adjacent Nb-on-Mo and F-on-S substitution pair in suspended monolayer 2H-MoS$_2$ / HSE06 (remark: not checked against measurements) / formation energy when neutral (from bcc Nb, F2 gas, bcc Mo and α-S) -2.41 eV